Calculated properties

- hexagonal LaPt6B2 [P6/mmm, #191]: DFT-r2SCAN lowest of the three principal unscreened plasma energies 4.62 eV, first (lowest) plasmon energy 22.06 eV, spectral width of the hyperbolic regime 0.00 eV
- Fe4CoSiB2 [I4/mcm]: DFT-r2SCAN lowest of the three principal unscreened plasma energies 3.88 eV, first (lowest) plasmon energy 22.67 eV, spectral width of the hyperbolic regime 0.00 eV
- hexagonal SnTaS2 [P6_3/mmc, #194]: DFT-r2SCAN lowest of the three principal unscreened plasma energies 2.40 eV, first (lowest) plasmon energy 19.54 eV
- TaMn2B4 [Immm]: DFT-r2SCAN lowest of the three principal unscreened plasma energies 3.74 eV, first (lowest) plasmon energy 23.39 eV, spectral width of the hyperbolic regime 0.00 eV